Simulation summary

Crystal, Symmetry, System, Functional, Remark, Result
Sc3TiC2, R-3m, -, r²SCAN, -, E_f -0.58 eV per atom
Y4RhPd15, P4/mmm, -, r²SCAN, the magnetic order is undecided, total magnetic moment per atom 0.03 μB per atom
Tl8Ru8O27, P-4m2, -, r²SCAN, -, largest atomic magnetic moment 1.11 Bohr magnetons; magnetic polarization J 0.00 T; absolute value of the spin polarization at EF 0.00 %; energy advantage of parallel spin alignment over the best alternative arrangement -40 meV per magnetic atom
Ta7Nb2Au4C6 (001) surface, P2/m, -, r²SCAN, -, "Ead (intact H2O, r2SCAN) -0.25 eV"
NaZn2AlTe4 (101) surface, I-4, -, r²SCAN, -, surface energy σ 0.32 J m⁻²
Tb6InSi2, Immm, (110) surface, r²SCAN, -, workfunction 3.57 eV
Hf3HgB5, P-3m1, -, r²SCAN, -, weighted surface energy of the Wulff shape 1.79 J m⁻²; fraction of the Wulff shape covered by the predominant {hkl} family 52 %; flatness of the minimum-surface-energy crystal shape 2.77; crystal elongation from the Wulff construction 1; formation energy of a 5 nm nanoparticle -0.700 eV per atom
KYTh2O6, P-3m1, -, r²SCAN, -, rigidity modulus 50 GPa; elastic modulus (E) 128 GPa
Zn4PSeSCl, Pmmn, -, HSE, -, average volume per atom 22.0 A^3/atom
K4TlVMo2O12, P-3, -, r²SCAN, -, average volume per atom 18.0 A^3/atom
NiPt2Cu, P4/mmm, -, r²SCAN, -, largest atomic magnetic moment 0.94 Bohr magnetons; magnetic polarization J 0.30 T; absolute value of the spin polarization at EF 37 %; energy advantage of parallel spin alignment over the best alternative arrangement 5 meV per magnetic atom
ScZrHg2B3 (0001) surface, P-3m1, -, r²SCAN, -, workfunction 4.42 eV
ordered In0.25Al0.75P (110) surface, Pmc2_1, -, r²SCAN, -, surface energy σ 0.98 J m⁻²
CsTl(SeH)2, I4/m, -, r²SCAN+rVV10, -, total magnetic moment per atom 0.00 μB per atom
Tl3Si26, P-3m1, -, GGA-PBEsol, with most of the surface rearranged, weighted surface energy of the Wulff shape 0.62 J m⁻²; fraction of the Wulff shape covered by the predominant {hkl} family 67 %; flatness of the minimum-surface-energy crystal shape 3.86; crystal elongation from the Wulff construction 1; ECS sphericity 0.67; formation energy of a 5 nm nanoparticle 0.186 eV per atom
PdIn14Ge6S28, P-1, (100) surface, r²SCAN, -, surface energy σ 0.26 J m⁻²
Ag7MnTiV7O8F32, P1, -, r²SCAN, -, average volume per atom 13.1 A^3/atom
BaZn(O2)2, I-42d, -, HSE, -, calculated Eg 4.63 eV
CdZn2Sn3N6, I-4, -, r²SCAN+rVV10, -, calculated density 6.74 g cm⁻³; energy above the convex hull of competing phases 48 meV per atom; cohesive energy 3.72 eV per atom
monoclinic lanthanum tantalate, P2_1/c, Vac_O, "r²SCAN, against HSE06's band edges", -, O vacancy donor level below the CBM 0.71 eV; depth ΔE of the deepest defect level from the closer of Ec and Ev 1.11 eV
NiSn(OH)6, P21, -, r²SCAN+U, -, bulk modulus B0 72 GPa
YThCu6Be4, P6/mmm, (11-24) surface, r²SCAN, -, workfunction 3.73 eV
LaNiGe2 (111) surface, Cmcm, nonmagnetic calculation, r²SCAN, -, workfunction 3.83 eV
ScSbO4, I4_1md, -, r²SCAN+rVV10, -, total magnetic moment per atom 0.00 μB per atom